Calculated properties

optB86b-vdW predicts that Tl2O (P-3m1) has a density of 10.06 g/cm³ and an energy above competing phases of -83 meV/atom. Experimentally, Tl2O (rhombohedral, R-3m) has a density of 10.36 g/cm³.
GW (G0W0@r2SCAN) gives trigonal MgBe2N2 (P-3m1) a theoretical band gap of 6.22 eV.
r2SCAN+rVV10 gives monoclinic CsBiO2 (C2/c) a density of 6.61 g/cm³, an energy above competing phases of -12 meV/atom and a cohesive energy of 3.74 eV/atom.
r2SCAN+U predicts that orthorhombic Ce6Cu2ZrO16 (Fddd) has a bulk modulus of 162 GPa.
DD-r2SCANH with spin-orbit coupling gives LaInS3 (Pnma) a theoretical band gap of 2.71 eV.
r2SCAN+rVV10 gives the tetragonal Cs3In2AlTe6(101) surface (I4/mcm) a surface energy of 0.33 J/m2.
r²SCAN predicts that a neutral O vacancy in Cu3Nb2O8 (P-1) has a change of the net moment by a vacancy of 2 μB.
SCAN gives orthorhombic AgSbO3 (Cmcm) a magnetic moment of 0.00 μB/atom.